First-principles data

[r²SCAN+rVV10] hydroxylated monoclinic ZrO2(-111), with 4.5 bridging OH per nm², carrying the product of O-H* + Mo(NtBu)2(NMe2)2 → O-Mo(NtBu)2(NMe2)* + HNMe2, reaction Mo(NtBu)2(NMe2)* + H2 → MoH(NtBu)2* + HNMe2, 1.33 nm² cell: Mo–H bond length of the newly formed bond in the product = 1.74 Å
[r²SCAN+rVV10] a-WO3 (4.1 OH nm⁻²), modelling the native oxide of tungsten, bearing the surface product of O-H* + MoO2Br2 → O-MoO2Br* + HBr, reaction MoO2Br* + H2 → MoHO2* + HBr, 1.46 nm² cell (remark: one patch of a glass that a learned potential made): Mo–H bond length of the newly formed bond in the product = 1.71 Å